First-principles data

compound  space group  case  method  remark  result
NbTaCN  R3m  -  WC  -  D(E) averaged from about 0.2 eV below to about 0.2 eV above EF 0.294 states/eV per atom; average band velocity magnitude at EF 7.780 10⁵ m/s
Cu2CdZnF8  Cmme  -  PBE+U  -  hole effective mass (harmonic mean over directions) 1.663 m_0; highest spin moment of any atom 0.778 μB
AsTaO4  Cmmm  keeping the SbTaO4 lattice  PBEsol  without LO-TO splitting  highest-frequency Γ mode without LO–TO splitting 652 cm-1
cubic GaN  -  ε = +1.5% along [111], all other strain components zero  GFN1-xTB (tight binding)  -  E_strain 1.690 meV per atom; tension-positive uniaxial stress 2.754 GPa